Calculated properties

r²SCAN+rVV10 predicts that NbZr2S6 in P-3m1 (at 3 GPa) has a near-Fermi-level density of states (DOS, window half-width ≈ 0.2 eV) of 0.303 states/eV per atom. GW (G0W0 from PBE) predicts that CO6Pb2 in C2 has a calculated bandgap energy of 0.62 eV. DFT-PBEsol predicts that calcium phosphide (Ca3P2) in P-3m1 (uniaxial strain ∥ [11-20]: +2%) has a hole conductivity effective mass (directional harmonic mean) of 0.368 m_e, an energy difference ΔE with respect to the unstrained lattice of 0.788 meV per atom and a σ (uniaxial, tension positive) of 0.530 GPa. MACE-MPA-0 (machine-learned potential) predicts that the cobalt nickel silicide CoNi3Si8 in Pm-3m ((001)-plane biaxial strain: -0.75%) has a V/N of 13.2 Å³ per atom. bond-order (force field) gives wurtzite cadmium telluride (+1% strain along the [1-100] axis, no transverse cell relaxation) an energy difference ΔE with respect to the unstrained lattice of 0.627 meV per atom and a σ (uniaxial, tension positive) of 0.588 GPa. GW (G0W0 from PBE) gives zinc-blende gallium(III) phosphide in F-43m a calculated E_g (direct) of 2.654 eV. Measurements on it find a smallest direct gap of 2.8 eV (zincblende, 0 K). PET-OMat-S+D3(BJ) (machine-learned potential) predicts that an atomically thin sheet of SbScSe2Te (biaxial strain ε_∥ = +0.5%) has an energy difference ΔE with respect to the unstrained lattice of 0.339 meV per atom and an average in-plane stress σ_2D (+ tensile, − compressive) of 0.393 N/m. DFT-PBE gives Cd4S2SeTe in P-4m2 a calculated bandgap energy of 0.48 eV. SevenNet-0 (machine-learned potential) predicts that P2Pb2O7 in Fd-3m (remark: without LO-TO splitting) has a highest optical phonon frequency at Γ of 605 cm⁻¹. TPSS predicts that NbS2Se2W in P3m1 has a near-Fermi-level density of states (DOS, window half-width ≈ 0.2 eV) of 0.481 states/eV per atom. DFT-PBEsol gives Co in I4/mmm a near-Fermi-level density of states (DOS, window half-width ≈ 0.2 eV) of 1.324 states/eV per atom, an average band velocity magnitude at E_F of 3.407 10⁵ m/s, a spin polarization near the Fermi level of -78.07 % and a max. atomic spin moment m_s of 1.711 Bohr magnetons. As measured, Co (phase not stated) has an ordered moment of 1.71 μB (for Co, net of 3d and 4s parts, neutron diffraction). DFT-PBE gives Mg4CdO5 in R-3m an E_form of -2.31 eV per atom.